DFT results

compound; space group; system; method; remark; result; experiment
TiAl2PbO6; No. 123; -; SevenNet-0+D3(BJ) (machine-learned potential); without LO-TO splitting; highest optical phonon frequency at Γ 927 cm^-1; -
SnTiCa2O6; No. 87; -; SevenNet-0 (machine-learned potential); -; V/N 12 Å³ per atom; -
27R-SiC; R3m; -; DFT (PBEsol); -; "a 3.078 Å; unit-cell edge length c 67.99 Å; density 3.223 g/cm^3; ⟨d_NN⟩ 1.884 Å; minimum distance from Si to its nearest neighbors 1.883 Å; distance from Si to its farthest first-shell neighbor 1.894 Å"; a = 3.073, c = 67.86 Å (27R), density = 3.21 g/cm³ (27R)
Cu6SbAsSe8; No. 38; (001) biaxial strain, ε = -0.75%; optB88-vdW; -; "electronic density of states near the Fermi level (within about 0.4 eV) 0.490 states/eV per atom; total energy per atom referenced to zero strain 0.406 meV atom⁻¹; average in-plane stress (σ_xx + σ_yy)/2 (tensile > 0) -0.418 GPa"; -
strontium aluminum niobate (Sr2AlNbO6); No. 123; [100] axis strained uniaxially by +1.5%; DFT (PBE); -; electron band mass 0.41 m_0; -
BaTiO3; Amm2; -0.5% biaxial strain in the (001) plane; HSE03; -; calculated energy gap 3.5 eV; unstrained BaTiO3 (tetragonal, P4mm): band gap = 3.3 eV
Al2NP; No. 156; -; RPBE; without LO-TO splitting; highest optical phonon frequency at Γ 620 cm^-1; -
orthorhombic ruthenium diboride; -; +2% uniaxial deformation along [001], cell otherwise fixed; MACE-MPA-0 (machine-learned potential); -; "total energy per atom referenced to zero strain 7.346 meV atom⁻¹; σ (uniaxial, tension positive) 12.79 GPa"; -